## diamond cubic Si [No. 227], complex formed by a Zn substitutional and an interstitial Fe atom (Zn(Si)–Fe(i)), charge -1, spin 3/2, about C3v symmetry, nucleus: Si with 3 Si at 2.34 to 2.37 Å, 1 Zn at 2.42 Å and 1 Fe at 2.65 Å, 2.65 Å from the atom with the most spin, mean of 3 alike
r²SCAN on HSE06 geometries results
remark: the isotropic part lacks core polarization
²⁹Si a_iso: -15.4 MHz
anisotropic HF interaction constant b for ²⁹Si (defined by A∥ = a + 2b): -2.15 MHz